Calculations on Ca2Si3S (space group R-3m) with r2SCAN yield a net moment of 0.00 μB/atom. With r2SCAN, we obtain for CH (space group P-3m1) a net moment of 0.00 μB/atom. With r²SCAN+rVV10, we obtain for Sn3O5Te (space group Pmn21) a net moment of 0.00 μB/atom. Calculations on Ru2MnSn (space group Fm-3m) with r2SCAN yield a net moment of 0.00 μB/atom. Calculations on CsBiMoSe5 (space group P4/nmm) with r2SCAN yield a net moment of 0.00 μB/atom. With r²SCAN+U, we obtain for Li10Fe6V(PO4)8 (space group P1) (remark: the magnetic order is undecided) a net moment of 0.05 μB/atom. Calculations on Hg2W9O27 (space group Cmc21) with HSE06 yield a net moment of 0.00 μB/atom. Calculations on CaYFe4Si4 (space group P4/mmm) with PBEsol (remark: the magnetic order is undecided) yield a net moment of 0.18 μB/atom.